{"compound": "silicon carbodiimide nitride", "space_group": "Aea2", "system": "substitutional Ir impurity at the C site (Ir_{C})", "method": "r²SCAN", "d_min(Ir–N), q = +2 [angstrom]": 1.71, "off-center displacement of Ir (charge state +2) [angstrom]": 1.09, "d_min(Ir–N), q = +1 [angstrom]": 1.72, "off-center displacement of Ir (charge state +1) [angstrom]": 0.87, "d_min(Ir–N), q = 0 [angstrom]": 1.73, "off-center displacement of Ir (charge state 0) [angstrom]": 1.17}